Calculated properties

Q: What does GGA-PBE give for a neutral vanadium-on-Ta antisite in VTaO₄ (Cmmm) (24-atom supercell, referenced to the pure elements)?
A: The E_f is 0.86 eV.

Q: What does r²SCAN give for a neutral Y vacancy (VY) (site 1 of 2) in YSc₂AlN₄ (P2) (32-atom supercell, referenced to the pure elements) (remark: doubtful: it includes the strain energy of another functional's geometry)?
A: The E_f is 9.09 eV.